Calculations on a 2D form of monoclinic Sn2SSe3 in Cm (thickness of 2 layers) with r2SCAN+D3(BJ) (remark: doubtful) yield an ionization potential of 6.24 eV. Calculations on a sheet of Hf2SnS5Se with DFT (PBEsol) yield an ionization potential of 6.21 eV. Calculations on the (110) tetragonal Sr3CaS4 surface in P4/mmm (t_film = 8.8 Å) with DFT (PBEsol) yield an ionization potential of 4.59 eV. With optB88-vdW, we obtain for the (110) orthorhombic ZrSnS4 surface in Imma (t_film = 7.7 Å) an ionization potential of 6.15 eV. Calculations on the (100) orthorhombic HgZn4Te5 surface in Imm2 (t_film = 8.7 Å) with DFT-LDA yield an ionization potential of 5.29 eV. Calculations on the (001) surface of LiBiF4 in I41/a (8.4 Å film) with DFT (r2SCAN) yield an ionization potential of 8.08 eV. Calculations on a 2D form of monoclinic Ca2HgBr6 in C2/m (number of layers: 1) with rVV10 yield an ionization potential of 7.26 eV. Calculations on a (110) slab of baddeleyite (zirconia) (t_film = 10.9 Å) with DFT-LDA yield an ionization potential of 6.24 eV. Calculations on the (11-20) rhombohedral CdGaAsS surface in R3m (t_film = 8.1 Å) with DFT (r2SCAN) yield an ionization potential of 5.76 eV. Calculations on the (11-20) surface of KTlI2 in R-3m (9.8 Å film) with DFT-LDA yield an ionization potential of 5.27 eV. Calculations on the (11-20) rhombohedral Mg2CdZnTe4 surface in R3m (t_film = 11.2 Å) with optB88-vdW yield an ionization potential of 5.60 eV. With WC, we obtain for the (100) surface of MgTe in P42/mnm (3.9 Å film) an ionization potential of 5.73 eV. With DFT-LDA, we obtain for the (010) monoclinic YBiO4 surface in C2/c (t_film = 16.6 Å) an ionization potential of 7.36 eV. Calculations on the (010) monoclinic Ga2Si2O7 surface in P2_1/c (t_film = 9.4 Å) with HSEsol yield an ionization potential of 8.94 eV. With DFT (PBEsol), we obtain for the (11-20) surface of KCd2Zn2As3 in R-3m (8.4 Å film) an ionization potential of 4.15 eV. With HISS, we obtain for a 2D form of trigonal LaPtI in P-3m1 (number of layers: 1) an ionization potential of 5.45 eV.